{"compound": "Si(100)-(2×1), with one H on each dimer atom", "system": "band of the symmetric Si-Cl stretch of Cl bonded to Si (mixed with the Si-Si stretch of Si bonded to C, two Cl and Si; one mode per cell) at the reacting site after the step Si-H* + Si(nPr)Cl3 → Si-Si(nPr)Cl2* + HCl, 1.2 nm² cell", "method": "r2SCAN+rVV10", "remark": "not checked against measurements; this method's intensities are noisy on Si and Ge, and weak ones by twofold or more; the product may have lower forms", "IIR per cell (E ⊥ surface) [km/mol]": 13}
{"compound": "amorphous SiO2 with 4.1 OH per nm²", "system": "band of the symmetric Si-Cl stretch of Cl bonded to Si (mixed with the skeletal bend at Si bonded to C, two Cl and O; one mode per cell) at the reacting site after the step O-H* + Si(nPr)Cl3 → O-Si(nPr)Cl2* + HCl, 1.5 nm² cell", "method": "rev-vdW-DF2", "remark": "not checked against measurements; one small patch, and a learned potential made the glass; the product may have lower forms; less sure, as it couples to atoms that were held", "IIR per cell (E ⊥ surface) [km/mol]": 3.0}